DFT results

Within revTPSS, Re8CrFeSi6 (I-42m) (remark: doubtful: it includes the strain energy of another functional's geometry) is found to have a mixing enthalpy with respect to I4/mcm Re4CrSi3 and I4/mcm Re4FeSi3 of 3.886 meV/atom.